{"formula": "Ca2Mg3In2", "sg": "C2/m, #12", "xc": "r2SCAN", "unscreened Drude plasma energy [eV]": 4.23, "minimum unscreened plasma energy over polarizations [eV]": 2.64, "energy of the lowest plasmon mode [eV]": 10.72, "Q_LSP (−ε′/ε″) at 633 nm": 0.63, "solar absorptance of an opaque sample [%]": 33, "light transmittance τv of a 10 nm layer [%]": 28}
{"formula": "CoPd2Pt6", "sg": "P-6m2", "xc": "r2SCAN", "density ρ [g/cm^3]": 17.7}